First-principles data

[harmonic transition-state theory on r2SCAN+rVV10//rev-vdW-DF2] reaction Ni(EtCp)2* → Ni(cyclo[C(CHCH3)CHCHCHCH])(EtCp)* + H* on Al/Ni-terminated NiAl(110) precovered with 21.9 Ni per nm², 1.64 nm² surface supercell (remark: the same calculation in rev-vdW-DF2 missed its lab check on clean surfaces' barriers; may include the slab's own magnetism; the program warned about an electronic state; may be too fast, as any rise to the separated fragments isn't counted): log10(k_f/s⁻¹) at 200 °C = 7.5, log10(k_f/s⁻¹) at 300 °C = 8.4, log10(k_f/s⁻¹) at 400 °C = 9.1, log10 of the reaction probability per gas-surface collision at 300 °C = 0.0
[r2SCAN] RhSi (rhodium silicide) (Pnma), vacancy-assisted Au migration, replacing silicon, paired with a silicon vacancy, b the shortest and c the longest axis (remark: not checked against measurements): solute–vacancy binding enthalpy at 0 K (positive when the pair is bound) = 0.62 eV
[LAK ΔSCF on r2SCAN geometries] amorphous oxide of Ga and Zn in the atomic ratio 1:2, O atom (neighbours Ga at 1.83 Å (which has 4 O), Ga at 1.83 Å (4 O), Zn at 2.00 Å (5 O)), pristine, quenched model 4 (remark: not checked against measurements; a learned potential made the glass): O 1s XPS binding energy shift vs. the mean over O atoms in the defect-free film = 0.14 eV
[PW6B95-D3(BJ)//ωB97X-D3(BJ)] reactant complex of the gas-phase reaction Ru(C2H5)Cp(CO)2 + Si(O)(OSiH3)2 → Ru(OSi(OSiH3)2(CH2CH3))Cp(CO)2, singlet; second reactant: a molecular model of a silanone, which is an Si=O; surface modeled: silica (remark: not checked against measurements): enthalpy change from the free reactants at 298 K = -49.0 kJ/mol
[HSE06 on r2SCAN geometries] amorphous In-Ga-Zn oxide (In:Ga:Zn = 1:3:6), O atom (bonded to 4 Zn; 3.57 Å from the defect) at an O vacancy holding two H (charge 0; as two H on metals; the missing O was bonded to 3 In and 1 Zn; nearest metals Zn at 2.3 Å, In at 2.3 Å, In at 2.4 Å, In at 2.5 Å and In at 3.0 Å) (remark: such values missed their lab check; a learned potential made the glass; the sign means little, as η is near 1): C_Q (e²qQ/h) of ¹⁷O = 2.22 MHz
[HSE06 ΔSCF on r2SCAN geometries] amorphous 2:1:3 indium-gallium-zinc oxide, O atom (neighbours Zn at 1.95 Å (which has 4 O), Zn at 1.98 Å (4 O), Zn at 1.98 Å (4 O), Zn at 2.04 Å (4 O)), pristine, quenched model 4 (remark: not checked against measurements; a learned potential made the glass): O 1s XPS binding energy shift vs. the mean over O atoms in the defect-free film = 0.15 eV
[HSE06] zinc-blende ZnS, point defect Pb_Zn: Pb–S nearest-neighbour bond length for charge +2 = 2.50 angstrom, Δr(Pb) from the lattice site, q = +2 = 0.05 angstrom, Pb–S nearest-neighbour bond length for charge +1 = 2.59 angstrom, Δr(Pb) from the lattice site, q = +1 = 0.04 angstrom, Pb–S nearest-neighbour bond length for charge 0 = 2.69 angstrom, Δr(Pb) from the lattice site, q = 0 = 0.20 angstrom
[HSE06] Ga dangling bond with two Sb and one O back-bond near the Al2O3/Ga-terminated GaSb(001) interface, 0.0 Å below interface 1 on the GaSb side, top Al2O3/cation-terminated GaSb(001) interface (remark: one site in one model; a metastable level; this method failed its lab check on Si and SiC; includes rebonding): E_T,vert(0→+1) − E_V(GaSb) = -0.22 eV, E_relax after vertical transition (0 → +1) = 0.67 eV, 1D configuration coordinate offset ΔQ, charge states +1/0 = 9.7 amu^½ Å
[r2SCAN+rVV10] aminated monoclinic HfO2(001), with 3.8 bridging NH2 and 3.8 bridging OH per nm², band of the scissor of NH2 bonded to two Hf (one mode per cell) at the reacting site before the step N-H* + SiMe3(NMe2) → N-SiMe3* + HNMe2, 1.1 nm² cell (remark: not checked against measurements): infrared band strength per cell for out-of-plane polarisation = 24 km/mol
[r2SCAN+rVV10] Ca-doped monoclinic Hf0.75Zr0.25O2 (P21/c) with Ca on 3.12% of cation sites and charge-compensating vacancies on 1.56% of O sites, no applied stress, one SQS realization with cell contents Hf23Zr8CaO63: mean net Bader charge of Ca = 1.57 e, mean net Bader charge of Hf = 2.72 e, mean net Bader charge of Zr = 2.68 e, mean net Bader charge of O = -1.36 e
[ωB97X-D3(BJ)] the reactant complex of the gas-phase protolysis TaH2F3 + H2 → TaH3F2 + HF, singlet: separation of the hydrogen and fluorine atoms between which the reaction forms a bond = 2.67 angstrom, hydrogen-fluorine bond order from Mayer analysis for the bond that the reaction forms = 0.00
[rev-vdW-DF2] (101)-oriented alpha-cristobalite SiO2 with 4.9 Q3 Si-OH surface sites per nm², band of the antisymmetric Mo-Cl stretch of Cl bonded to Mo (one mode per cell) at the reacting site before the step O-MoCl4* + BEt3 → O-MoEtCl3* + BEt2Cl (earlier: MoCl5 binds at O-H and loses Cl as HCl), 1.6 nm² supercell (remark: not checked against measurements; less sure, as it couples to atoms that were held): infrared band strength per cell for out-of-plane polarisation = 2.2 km/mol
[LAK with a full core hole on r2SCAN geometries] melt-quenched amorphous InGaZnO4 (quench rate 3 K/ps), O atom (of a hydroxyl; neighbours Ga at 1.95 Å (which has 5 O), In at 2.12 Å (6 O); H at 0.982 Å; 0.98 Å from the defect) at interstitial H (charge +1; as a hydroxyl; nearest metals Ga at 2.3 Å, Ga at 2.6 Å, In at 2.8 Å, Zn at 2.9 Å and In at 3.0 Å), broadened by 1 eV, energy scale aligned to the experimental peak of ZnO (remark: not checked against measurements; a learned potential made the glass; includes a lasting rearrangement of the glass): O K-edge absorption cross section at the 1st of 2 peaks = 0.82 Mb, oxygen K-edge photoabsorption cross section at peak 2 of 2 = 1.40 Mb
[r2SCAN molecular dynamics] BN (boron nitride), B primary knock-on atom (PKA), hexagonal BN structure, atom with 3 N neighbours, 192 atoms at 0 K, lattice from r2SCAN+rVV10, recoil direction [-0.54 -0.46 1 0.4] (43° from a bond), passing 0.8 Å from the B atom 5.0 Å along the path: greatest distance of the primary recoil atom from its original site for an initial kinetic energy of 32.6 eV = 4.82 angstrom, greatest distance of the primary recoil atom from its original site for an initial kinetic energy of 35.7 eV = 5.76 angstrom
[rev-vdW-DF2] bare Ru(10-10), ordered monolayer of the phosphonic acid C12H27O3P (R-PO(OH)2 → RPO3H* + ½ H2, R = dodecyl), 4.36 molecules per nm², 1 per cell (remark: this kind of calculation missed its lab check): monolayer thickness d between the uppermost atoms of the uncoated substrate and of the molecules, neglecting H = 15.2 angstrom
[HSE06-D3(BJ)//r2SCAN+rVV10] amorphous Si3N4 with surface concentrations [F] = 4.3 nm⁻² and [NH] = 4.3 nm⁻², etch step (*N)2(*NH)SiF + HF(g) + HF(g) → (*N)(*NH)SiF2 + *NH + HF(g) (HF breaking the Si-N back bond (to *N), with a second HF as the proton's relay), cleavage of the 1.80 Å bond of the Si initially coordinated by F at 1.59 Å and N at 1.69, 1.80 and 1.84 Å, cell area 1.16 nm² (remark: not checked against measurements; a ligand bridges two atoms, which the equation doesn't show; its edge-sharing tetrahedra may be unusually reactive; one patch of a glass that a learned potential made; one site of one small amorphous model; the surface is metastable, as it has a lower form): reaction energy from separated reactants to separated products = -0.28 eV
[HSE06 on r2SCAN geometries] amorphous In2O3 (a-In2O3), O atom (bonded to 4 In; 3.91 Å from the defect) at an O vacancy holding two H (charge 0; as two H on metals; the missing O was bonded to 3 In; nearest metals In at 2.2 Å, In at 2.3 Å, In at 2.4 Å, In at 3.2 Å and In at 3.2 Å) (remark: such values missed their lab check; a learned potential made the glass): C_Q (e²qQ/h) of ¹⁷O = -2.01 MHz
[r2SCAN] zinc-blende indium phosphide (F-43m), point defect W_In, lowest-energy configuration for each charge state: (0/+) charge transition level above the VBM = 0.97 eV, pressure derivative of the (+1/0) level position above the valence-band maximum = -15 meV/GPa, ∂(E_CBM − ε(+1/0))/∂P = 101 meV/GPa
[RPBE on r2SCAN+rVV10 geometries] wurtzite Al0.67Sc0.33N(0001) capacitor with short-circuited Mo(110) electrodes, 8 cation planes thick, ordered alloy with zigzag chains of the rarer cation, bcc Mo strained to fit the film, abrupt single-domain model, with Sc in place of all the outermost cations at its top interface, at the top electrode (remark: the same calculation in r2SCAN+rVV10 missed its lab check; carriers spilled into the film in r2SCAN+rVV10, so barriers and fields reflect a pinned band edge, not the interface; includes any change in the interface's bonding): electron barrier with polarization pointing away from the electrode minus that with it pointing toward the electrode = -2.46 eV
[r2SCAN] amorphous In-Ga-Zn oxide (In:Ga:Zn = 4:2:3), O atom (bonded to 2 In and 1 Zn; 3.03 Å from the defect) at an O vacancy holding two H (charge 0; as two H on metals; the missing O was bonded to 1 In, 1 Ga and 2 Zn; nearest metals Ga at 1.6 Å, Zn at 1.9 Å, In at 2.5 Å, Zn at 2.7 Å and Zn at 3.4 Å) (remark: not checked against measurements; a learned potential made the glass; with the core hole its sign may differ): initial-state O 1s core-level shift (CLS) from the mean O binding energy in the defect-free film = -0.45 eV, O 1s binding energy shift in the initial-state approximation, relative to the same atom without the defect = -0.10 eV
[r2SCAN] amorphous 1:2:1 indium-gallium-zinc oxide, Ga atom (neighbours O at 1.87, 1.88 and 1.89 Å; H at 1.55 Å; nearest metal Zn at 2.80 Å; 1.55 Å from the defect) at an O vacancy holding one H (charge +1; as H on metal; the missing O was bonded to 1 In and 2 Ga; nearest metals Ga at 1.6 Å, Ga at 2.8 Å, In at 2.8 Å, In at 2.9 Å and Zn at 3.2 Å) (remark: such values missed their lab check; a learned potential made the glass): C_Q(⁷¹Ga) = -28.4 MHz, electric field gradient asymmetry parameter = 0.51
[r2SCAN] amorphous 1:3:2 indium-gallium-zinc oxide, O atom (bonded to 1 In, 1 Ga and 2 Zn; 2.62 Å from the defect) at an O vacancy holding two H (charge 0; as two H on metals; the missing O was bonded to 2 Ga and 2 Zn; nearest metals Zn at 1.9 Å, Ga at 2.0 Å, Ga at 2.1 Å, Zn at 2.4 Å and Zn at 3.4 Å) (remark: not checked against measurements; a learned potential made the glass; with the core hole its sign may differ): initial-state O 1s core-level shift (CLS) from the mean O binding energy in the defect-free film = 0.51 eV, O 1s binding energy shift in the initial-state approximation, relative to the same atom without the defect = -0.07 eV
[optB88-vdW//rev-vdW-DF2] the reaction Al(CH3)* → Al* + CH3* on Al-terminated Al3Ta(110) precovered with 17.2 Al per nm², 1.4 nm² cell (remark: the same calculation in rev-vdW-DF2 missed its lab check on clean surfaces' barriers; the saddle has no imaginary mode on a rigid slab): forward activation barrier from the adsorbed reactant = 0.70 eV, ΔΔE_TS (covered − clean, each vs. gas phase) = 0.00 eV
[r2SCAN+rVV10] a shorted capacitor of polar (Pca21) HfO2 (111) between Ru(0001) electrodes, 6 cation planes thick, hcp Ru strained to fit the film, abrupt single-domain model, polarization counted from cubic fluorite, with 1/2 N added for each outermost cation at its top interface, polarized toward the top interface (remark: not checked against measurements; includes any change in the interface's reconstruction): uncorrected E_form relative to the stoichiometric interface, with the nitrogen chemical potential set by N2 at 0 K = -1.17 eV per N added